## Ga at an W site in a-W50Si20N30, mean over sites
r²SCAN results
remark: not checked against measurements; a learned potential made the glass; only 2 sites gave a value; sites were chosen for an easy hop of the host's atom
barrier to hop into a neighbouring W vacancy: 0.62 eV